First-principles data

ωB97X-D3(BJ) run on gaseous Ta(NtBu)Br2⁺, singlet, cation of: dibromo(tert-butylimido)tantalum finished: q_Hirshfeld(Ta) = 0.90 e, net charge on the tert-butylimido ligand from Hirshfeld population analysis = 0.04 e, Hirshfeld charge on each Br atom = 0.03 e